Formula	System	Method	Remark	Result
SiCl3N(C(CH3)(NCH3))(CH3) adsorbed on Ru/Si-terminated CsCl-type RuSi(110)	-	RPBE//rev-vdW-DF2	the same calculation in rev-vdW-DF2 missed its lab check; an adsorbed state has a lower form, perhaps behind a barrier; a lower, chelated state may have been missed	adsorption energy (negative if bound) 0.73 eV; formation energy (against CH4(g), NH3(g), SiH4(g), HCl(g) and H2(g)) 3.67 eV
Al(acac)(CH3)2 adsorbed on Al-terminated θ-CuAl2(001)	acac: acetylacetonate	optB88-vdW//rev-vdW-DF2	the same calculation in rev-vdW-DF2 missed its lab check	adsorption energy (negative if bound) -2.14 eV; formation energy (against Al(s), CH4(g), H2O(g) and H2(g)) 2.17 eV
adsorbed MoO<sub>3</sub> on Mo(111)	-	r2SCAN+rVV10//rev-vdW-DF2	the same calculation in rev-vdW-DF2 missed its lab check	adsorption energy (negative if bound) -8.36 eV; formation energy (against Mo(s), H2O(g) and H2(g)) -4.85 eV
HfCp2Me2 adsorbed on α-cristobalite SiO2(101) with 2.4 OSiMe3 and 2.4 OH per nm²	coverage 0.61 per nm², intact	ωB97M-V//r2SCAN+rVV10	not checked against measurements; one of several forms of this termination	adsorption energy (negative if bound) -0.62 eV
HCl adsorbed on Si-terminated C54-TiSi2(111) precovered with 8.8 Si per nm²	1.36 nm² cell	optB88-vdW//rev-vdW-DF2	the same calculation in rev-vdW-DF2 missed its lab check on clean surfaces	adsorption energy (negative if bound) -0.28 eV; change in adsorption energy from the clean surface (positive if weaker) -0.03 eV
acetic acid adsorbed on chlorinated monoclinic HfO2(-111), with 2.3 terminal Cl and 6.9 bridging Cl per nm²	not dissociated, surface concentration 0.76E14 cm-2	r2SCAN+rVV10	not checked against measurements	adsorption energy (negative if bound) -0.68 eV
HfCp(NMe2)3 adsorbed on Si(110), with one H on each top Si atom	not dissociated, surface concentration 0.80E14 cm-2	rev-vdW-DF2//r2SCAN+rVV10	not checked against measurements	adsorption energy (negative if bound) -0.59 eV
SiH4 adsorbed on β-Si3N4(0001) with 6.0 F and 6.0 NH per nm²	coverage 0.67 per nm², intact	RPA@PBEsol//r2SCAN+rVV10	not checked against measurements	adsorption energy (negative if bound) -0.16 eV
BuPO3H2 adsorbed on bare Co(0001)	coverage 0.68 per nm², intact	vdW-DF2	the same calculation in r2SCAN+rVV10 missed its lab check	adsorption energy (negative if bound) -0.85 eV
CF4 adsorbed on Si0.5Ge0.5(100)-(2×1), with one Cl on each dimer atom	coverage 0.82 per nm², intact	HSE06-D3//r2SCAN+rVV10	not checked against measurements; one random arrangement of the alloy	adsorption energy (negative if bound) -0.10 eV
Ir(CH<sub>2</sub>CHCH<sub>2</sub>)(CO)<sub>3</sub> on the Al/Ir-terminated (110) surface of IrAl	-	rev-vdW-DF2	this method missed its lab check; some starts fell apart, so it may be short-lived	adsorption energy (negative if bound) -3.61 eV; formation energy (against Ir(s), CH4(g), H2O(g) and H2(g)) 6.10 eV
CO2 adsorbed on bare α-Al2O3(0001)	coverage 0.73 per nm², intact	RPBE-D3//r2SCAN+rVV10	-	adsorption energy (negative if bound) -1.06 eV
adsorbed AlCl3 on bare Cu(100)	molecularly adsorbed at 0.99 per nm²	r2SCAN+rVV10	this method missed its lab check; counts from the monomer, though the vapour can be largely dimers	adsorption energy (negative if bound) -1.91 eV
Si-terminated HfSi(210) slab with CH<sub>3</sub>NCH<sub>2</sub> adsorbed (bulk axes b < c < a)	-	optB88-vdW//rev-vdW-DF2	the same calculation in rev-vdW-DF2 missed its lab check	adsorption energy (negative if bound) -1.64 eV; formation energy (against CH4(g), NH3(g) and H2(g)) 1.41 eV
Ru(PhEt)(chd) adsorbed on Ru(0001) precovered with 0.6 PhEt per nm²	1.59 nm² cell, PhEt: ethylbenzene, chd: 1,3-cyclohexadiene	r2SCAN+rVV10//rev-vdW-DF2	the same calculation in rev-vdW-DF2 missed its lab check on clean surfaces	adsorption energy (negative if bound) -2.07 eV; change in adsorption energy from the clean surface (positive if weaker) 0.32 eV
I* on O-precovered, Si-terminated tetragonal MoSi<sub>2</sub>(112) (14.5 O/nm²)	surface cell area 1.24 nm²	RPBE//rev-vdW-DF2	the same calculation in rev-vdW-DF2 missed its lab check on clean surfaces; the surface itself rearranges; the layer has a lower arrangement that the search missed; may include a further rebuilding of the surface	adsorption energy (negative if bound) -2.26 eV; change in adsorption energy from the clean surface (positive if weaker) 0.06 eV
NH2 adsorbed on bare θ-TaN(0001), ending in Ta	coverage 1.12 per nm², intact	r2SCAN+rVV10	this method missed its lab check; the program warned about an electronic state; the surface is metastable, as it has a lower form; at best metastable, as a reacted form is lower in r2SCAN+rVV10	adsorption energy (negative if bound) -4.59 eV
atomic Cl adsorbed on Ge(100)-(2×1), with one SH and one H on each dimer, and every SH on the same side of the row	coverage 0.78 per nm²	HSE06-D3//r2SCAN+rVV10	not checked against measurements; the program warned about an electronic state; a self-trapped state could be lower; the gap nearly closes, so it's sensitive to the cell and method	adsorption energy (negative if bound) -1.63 eV; adsorption energy (against half a free Cl2 molecule) -0.32 eV
atomic H adsorbed on fluorinated rutile GeO2(110), with 5.6 terminal F and 5.6 bridging F per nm²	adsorbate density 0.93 nm^-2	rev-vdW-DF2//r2SCAN+rVV10	not checked against measurements; a self-trapped state could be lower; the gap nearly closes, so it's sensitive to the cell and method; depends on the slab's thickness	adsorption energy (negative if bound) -2.57 eV; adsorption energy (against half a free H2 molecule) -0.14 eV
SiI<sub>3</sub>N(C(CH<sub>3</sub>)(NCH(CH<sub>3</sub>)<sub>2</sub>))(CH(CH<sub>3</sub>)<sub>2</sub>) adsorbed on a NiSi<sub>2</sub>(111) slab terminated by Si atoms	-	RPBE//rev-vdW-DF2	the same calculation in rev-vdW-DF2 missed its lab check; a lower, chelated state may have been missed	adsorption energy (negative if bound) 0.97 eV; formation energy (against CH4(g), NH3(g), SiH4(g), HI(g) and H2(g)) 7.48 eV
GaCl<sub>3</sub> on the pristine bixbyite In<sub>2</sub>O<sub>3</sub> (111) surface	not dissociated, surface concentration 0.56E14 cm-2	ωB97M-V//r2SCAN+rVV10	not checked against measurements; counts from the monomer, though the vapour can be largely dimers	adsorption energy (negative if bound) -2.93 eV
C<sub>2</sub>H<sub>6</sub> adsorbate on PtSi(011) with Si termination, indexed with axes b < a < c	-	optB88-vdW//rev-vdW-DF2	the same calculation in rev-vdW-DF2 missed its lab check	adsorption energy (negative if bound) -0.31 eV; formation energy (against CH4(g) and H2(g)) 0.41 eV
HCHO adsorbed on bare NiAl(110)	coverage 1.08 per nm², intact	RPBE	the same calculation in r2SCAN+rVV10 missed its lab check	adsorption energy (negative if bound) -0.51 eV
HNMe2 adsorbed on fluorinated wurtzite ZnO(10-10), with 11.9 F per nm²	coverage 0.75 per nm², intact	r2SCAN+rVV10	not checked against measurements; the surface is metastable, as it has a lower form; a bond of the surface opens	adsorption energy (negative if bound) -1.55 eV
atomic O adsorbed on GaN(0001), with OH on three in four of the top Ga atoms and H2O on the rest	coverage 0.95 per nm²	r2SCAN+rVV10	not checked against measurements; the slab has an unscreened polarization field; the surface is metastable, as it has a lower form; a bond of the surface opens	adsorption energy (negative if bound) -2.02 eV; adsorption energy (against half a free O2 molecule) 0.81 eV
XeF2 adsorbed on bare amorphous InGaZnO4	coverage 0.86 per nm², intact	HSE06-D3//r2SCAN+rVV10	not checked against measurements; one small patch, and a learned potential made the glass; at best metastable, as a reacted form is lower in r2SCAN+rVV10	adsorption energy (negative if bound) -0.84 eV
AlCl3 adsorption on the pristine TiN(111) slab with Ti termination	molecularly adsorbed at 1.08 per nm²	rev-vdW-DF2	the same calculation in r2SCAN+rVV10 missed its lab check; counts from the monomer, though the vapour can be largely dimers; at best metastable, as a reacted form is lower in r2SCAN+rVV10	adsorption energy (negative if bound) -2.91 eV
chd adsorbed on Ir(211)	chd: 1,3-cyclohexadiene	rev-vdW-DF2	this method missed its lab check	adsorption energy (negative if bound) -3.42 eV; formation energy (against CH4(g) and H2(g)) 3.13 eV
CH<sub>3</sub>CH<sub>2</sub>CH<sub>3</sub>/NiSi(010) (Ni/Si-terminated, axis convention b < a < c)	-	RPBE//rev-vdW-DF2	the same calculation in rev-vdW-DF2 missed its lab check	adsorption energy (negative if bound) 0.20 eV; formation energy (against CH4(g) and H2(g)) 1.80 eV
SiH3I adsorbed on Si-terminated Mo3Si(110)	-	rev-vdW-DF2	this method missed its lab check; some starts fell apart, so it may be short-lived	adsorption energy (negative if bound) -1.72 eV; formation energy (against SiH4(g), HI(g) and H2(g)) -2.38 eV
SiMe3Cl adsorbed on chlorinated rutile TiO2(110), with 2.6 terminal Cl and 2.6 bridging Cl per nm²	coverage 0.87 per nm², intact	rev-vdW-DF2//r2SCAN+rVV10	not checked against measurements; depends on the slab's thickness	adsorption energy (negative if bound) -0.69 eV
SiHMe3 adsorbed on 4H-SiC(0001), with one H on each top Si atom	not dissociated, surface concentration 1.02E14 cm-2	RPBE-D3//r2SCAN+rVV10	not checked against measurements	adsorption energy (negative if bound) -0.30 eV